Calculated properties

methylated amorphous SiO2 (a model of SiOCH), with 2.8 Si-CH3 and 1.4 OH per nm², reaction O-H* + HfCpCl3 → O-Hf(C5H5)Cl2* + HCl (HfCpCl3 = trichloro(cyclopentadienyl)hafnium), 1.45 nm² cell, gas at 10 Pa / transition-state theory on HSE06-D3(BJ)//r2SCAN+rVV10 (remark: not checked against measurements; one patch of a glass that a learned potential made; the slab may have a lower form) / Arrhenius activation energy of desorption of the gaseous product (250 °C) 0.26 eV / log10 of the rate constant of desorption of the gaseous product in s⁻¹ (250 °C) 12.3